Within DFT-PBEsol, Sc4Fe2InAl (space group Pmmm) (remark: doubtful: it includes the strain energy of another functional's geometry) is found to have a formation energy from the elements of -0.34 eV per atom.